Calculated properties

Compound; Space group; System; Method; Remark; Result
h-BN; -; potassium incorporated on the boron sublattice (K_B); r2SCAN+rVV10; -; "shortest K–N separation, defect charge -1 2.54 angstrom; off-center distance of the K dopant, charge state -1 1.20 angstrom; shortest K–N separation, defect charge -2 2.42 angstrom; off-center distance of the K dopant, charge state -2 1.16 angstrom"
ordered In0.125Al0.875N; Cm; potassium incorporated on the indium sublattice (K_In), ordered alloy; hybrid DFT (HSE06); this charge state isn't settled; "shortest K–N separation, defect charge +2 2.31 angstrom; off-center distance of the K dopant, charge state +2 0.03 angstrom; shortest K–N separation, defect charge +1 2.30 angstrom; off-center distance of the K dopant, charge state +1 0.10 angstrom; shortest K–N separation, defect charge -1 2.26 angstrom; off-center distance of the K dopant, charge state -1 0.23 angstrom"
wurtzite GaN; -; potassium incorporated on the gallium sublattice (K_Ga); DD-RSH-CAM; -; "shortest K–N separation, defect charge -2 2.35 angstrom; off-center distance of the K dopant, charge state -2 0.23 angstrom"
wurtzite AlN; -; potassium at an interstitial site (K_i); DFT (r2SCAN); this charge state isn't settled; "shortest K–N separation, defect charge +1 2.17 angstrom; shortest K–N separation, defect charge -1 2.24 angstrom"
beta-Si3N4; P63/m; K on Si's site; DD-RSH-CAM; -; "shortest K–N separation, defect charge -1 2.43 angstrom; off-center distance of the K dopant, charge state -1 2.38 angstrom; shortest K–N separation, defect charge -2 2.42 angstrom; off-center distance of the K dopant, charge state -2 2.31 angstrom; shortest K–N separation, defect charge -3 2.40 angstrom; off-center distance of the K dopant, charge state -3 2.31 angstrom"